[DFT-HSE06] orthorhombic Al3CuPtNi (space group Pmm2): N(E) within ~0.2 eV of E_F = 0.275 states/eV per atom
[DFT-HSE06] hexagonal BiAlRu3Y (space group P-6m2): N(E) within ~0.2 eV of E_F = 0.482 states/eV per atom, DOS spin polarization near E_F = -28.10 %, largest atomic spin magnetic moment = 0.579 μB
[r2SCAN+D3(BJ)+SOC] rhombohedral NbHf3C2N2 (space group R3m), lattice parameters set to Ti3NbC2N2 values: N(E) within ~0.2 eV of E_F = 0.234 states/eV per atom
[MN15-L] trigonal dititanium carbide (space group P-3m1): N(E) within ~0.2 eV of E_F = 0.684 states/eV per atom, average v_F = 2.694 10⁵ m/s
[DFT-r2SCAN] CuW3 (space group Immm), on the lattice of TiW3: N(E) within ~0.2 eV of E_F = 0.718 states/eV per atom, average v_F = 3.762 10⁵ m/s
[DFT-HSE06] tetragonal AgCaSe2 (space group P4/mmm): N(E) within ~0.2 eV of E_F = 0.275 states/eV per atom, average v_F = 8.775 10⁵ m/s
[revTPSS] MgCu2-type Al2Sc: N(E) within ~0.2 eV of E_F = 0.616 states/eV per atom
[DFT-HSE06] tetragonal AuFe2Sc3 (space group P4/mmm): N(E) within ~0.2 eV of E_F = 0.273 states/eV per atom